* BaCuBi3 [Pmn21]: r2SCAN+rVV10 absorptive part of the interband relative permittivity at 3 eV 11, absorptive part of the interband relative permittivity at 5 eV 6.5
* CeCr2IO8 [Cmmm, No. 65]: r²SCAN resistivity × MFP, worst axis 597 ×10⁻¹⁶ Ω m²
* CeCo2Ge2 [I4/mmm, No. 139]: r²SCAN enthalpy of formation -0.54 eV atom⁻¹
* TiNbGeC [P-6m2, No. 187]: r²SCAN Ti 3d electron count per atom (filled states) 2.9, mean energy of the filled titanium 3d states measured from the Fermi level -2.80 eV, Nb 4d electron count per atom (filled states) 4.1, mean energy of the filled niobium 4d states measured from the Fermi level -3.43 eV, Ge 4s electron count per atom (filled states) 1.4, mean energy of the filled germanium 4s states measured from the Fermi level -8.95 eV
* RbEuSiS4 [P212121, No. 19]: r2SCAN+rVV10 net magnetization 0.38 T, spin polarisation at the Fermi level 100 %
* Ca5MoN5 [Pbcm, No. 57]: r²SCAN enthalpy of formation -1.11 eV atom⁻¹
* W2MoTe6 [P-6m2, No. 187]: HSE calculated Eg (direct) 1.28 eV, calculated fundamental gap including spin–orbit effects 0.88 eV, calculated minimum vertical band gap in the presence of SOC 0.90 eV
* CsAgBr6 [P-1, No. 2]: r2SCAN with spin–orbit coupling valence-band spin splitting 0.00 meV, valence-band spin-splitting strength αv 0.00 eV Å, conduction-band spin splitting 0.00 meV, coefficient α of the linear-in-k spin splitting in the conduction band 0.00 eV Å
* Tl2Mn(SeO4)2·6H2O [P21/c, No. 14]: r2SCAN+U local magnetic moment on Mn 4.27 μ_B
* CaPdAu6 [P4/mmm, No. 123]: r²SCAN calculated fundamental gap including spin–orbit effects 0.00 eV
* Zr4RhPd [P4/mmm, No. 123]: r²SCAN electronic DOS at the Fermi energy 0.76 per eV per atom
* Ta4NbV [C2/m, No. 12]: r²SCAN magnitude of e²qQ/h at the V site 1.14 MHz, position of the highest-frequency peak in the vanadium NQR spectrum 0.233 MHz
* Ti2Pt2Cu2ZnAl [P-4m2, No. 115]: r²SCAN plasma frequency ωp 3.14 eV, root mean square (RMS) electron velocity on the Fermi surface 2.78 ×10⁵ m/s, ρ·λ 14.8 ×10⁻¹⁶ Ω m², smallest principal plasma frequency 3.13 eV, largest intraband plasma frequency 3.15 eV, resistivity–mean free path product along the best axis 14.6 ×10⁻¹⁶ Ω m²
* Sr5Au3 [I4/mcm]: r²SCAN Au 5d electron count per atom (filled states) 9.9, mean energy of the filled gold 5d states measured from the Fermi level -4.66 eV
* Ag3Br2F [Cmc21, No. 36]: r²SCAN me* along b 0.24 m0, me* along c 0.27 m0, electron effective mass along [100] 0.32 m0
* Sc12Fe6Bi [Im-3]: r²SCAN Sc spin moment magnitude (with SOC) 0.20 μ_B, Fe spin moment magnitude (with SOC) 1.97 μ_B, net spin moment μS from a spin-orbit calculation 7.06 μB per formula unit